formula  symmetry  theory  result
tetragonal Y6PdAl2  P42/mnm  r²SCAN  unscreened free-carrier plasma energy ħω_p 1.94 eV; lowest-energy plasmon 12.25 eV; −Re(ε)/Im(ε) at a wavelength of 633 nm 0.22; fraction of incident sunlight absorbed by an opaque specimen 42 %; fraction of daylight transmitted by a 10-nm-thick film 31 %; width of the photon-energy range with hyperbolic dispersion 0.00 eV
rhombohedral V3Mo3Al2  R32  r²SCAN  unscreened free-carrier plasma energy ħω_p 2.41 eV; lowest-energy plasmon 21.07 eV; fraction of incident sunlight absorbed by an opaque specimen 38 %; fraction of daylight transmitted by a 10-nm-thick film 14 %; width of the photon-energy range with hyperbolic dispersion 0.00 eV; average interband ε₂ between 800 and 2500 nm 55